At the RPBE//rev-vdW-DF2 level, the reaction Mo((CH3)3CN)2(N(CH3)2)2* → Mo(CH3C(CH2)(CH3)N)((CH3)3CN)(N(CH3)2)2* + H* on Mo(110) precovered with 24.0 B per nm² (1.75 nm² cell) (remark: the barrier may be far too high, as the path may not begin at the reactant's lowest pose; the search may have missed a lower arrangement of the layer) shows an activation barrier from the adsorbed reactant of 2.52 eV, an energy of the transition state relative to the gas-phase reactant of 1.91 eV and an energy of the transition state less that on the clean surface, both relative to the gas of 1.40 eV.
At the r²SCAN+rVV10//rev-vdW-DF2 level, the step Al(CH3)2ClI* → Al(CH3)ClI* + CH3* on the θ phase of CuAl2, (101) facet, Al/Cu-terminated (remark: the same calculation in rev-vdW-DF2 missed its lab check; an earlier saddle may be higher) shows an activation barrier from the adsorbed reactant of 0.82 eV.
According to optB88-vdW//rev-vdW-DF2, the reaction Rh(EtCp)(chd)* → Rh(cyclo[CH2CHCHCHCHCH])(EtCp)* + H* on Rh(211) precovered with 11.2 H per nm² (1.78 nm² cell, chd: 1,3-cyclohexadiene) (remark: the same calculation in rev-vdW-DF2 missed its lab check on clean surfaces' barriers; the barrier may be far too high, as the path may not begin at the reactant's lowest pose; only an estimate, as no saddle converged; further bonds break past the saddle) has an activation barrier from the adsorbed reactant of 0.99 eV and an energy of the transition state relative to the gas-phase reactant of -1.71 eV.
At the r²SCAN+rVV10//rev-vdW-DF2 level, Ti(C6H6)2* splitting into Ti(C6H6)* and C6H6* on the (111) facet of C54-TiSi2, Si-terminated, with 7.7 CH3 per nm² preadsorbed (1.82 nm² cell) (remark: the same calculation in rev-vdW-DF2 missed its lab check on clean surfaces' barriers; the surface itself rearranges) shows an activation barrier from the adsorbed reactant of 1.67 eV and an energy of the transition state relative to the gas-phase reactant of 1.07 eV.
At the RPBE//rev-vdW-DF2 level, the dissociation of adsorbed CH2C(CH)O into adsorbed CHC(CH)O and H on the Al/Ru-terminated RuAl(110) surface shows an activation barrier from the adsorbed reactant of 1.26 eV.
According to r²SCAN+rVV10//rev-vdW-DF2, CO2* → CO* + O* on Ir(111) at a CO precoverage of 7.8 nm⁻² (1.03 nm² cell) (remark: the same calculation in rev-vdW-DF2 missed its lab check on clean surfaces' barriers; the layer rearranges into a higher form than its reference, and a lower one may exist) has an activation barrier from the adsorbed reactant of 0.86 eV, a reverse activation barrier from the separately adsorbed products of 1.09 eV, an energy of the transition state relative to the gas-phase reactant of 0.61 eV and an energy of the transition state less that on the clean surface, both relative to the gas of 0.45 eV.
At the rev-vdW-DF2 level, the surface reaction CH3F_ads → CH3_ads + F_ads on NiSi(010) terminated by both Ni and Si atoms (axis convention b < a < c) (remark: this method missed its lab check; a structure isn't fully relaxed) shows an activation barrier from the adsorbed reactant of 0.53 eV and an energy of the transition state relative to the gas-phase reactant of 0.33 eV.
At the rev-vdW-DF2 level, the reaction Mo(C6H6)2* → Mo(cyclo[CCHCHCHCHCH])(C6H6)* + H* on Si-terminated tetragonal MoSi2(112) precovered with 1.2 C6H6 per nm² (1.65 nm² cell) (remark: this method missed its lab check on clean surfaces' barriers; an adsorbed state may be short-lived) shows an activation barrier from the adsorbed reactant of 1.15 eV.
At the RPBE//rev-vdW-DF2 level, the reaction Ru(acac)2(CO)2* → Ru(acac)2(CO)* + CO* on Ru(10-15) precovered with 5.9 CO per nm² (1.69 nm² cell, acac: acetylacetonate) (remark: the reactant is unbound in this method, so this means little) shows an activation barrier from the adsorbed reactant of 0.06 eV.
At the r²SCAN+rVV10//rev-vdW-DF2 level, the reaction CH3N(CH2)CH2CH2N(CH3)CH3* → CH3N(CH)CH2CH2N(CH3)CH3* + H* on Al-terminated Ni2Al3(10-11) (remark: the same calculation in rev-vdW-DF2 missed its lab check; the barrier may be too low, as DFT didn't follow the whole path) shows an activation barrier from the adsorbed reactant of 1.32 eV.
At the RPBE//rev-vdW-DF2 level, the reaction Sc(acac)3* → Sc(CH3C(O)CHC(CH2)O)(acac)2* + H* on Al/Sc-terminated Al3Sc(111) precovered with 1.5 acac per nm² (2.03 nm² cell, acac: acetylacetonate) (remark: the barrier may be too high, as the path starts above the reactants' lowest state; the layer rearranges into a higher form than its reference, and a lower one may exist; the reactant is unbound in this method, so this means little) shows an activation barrier from the adsorbed reactant of 1.19 eV.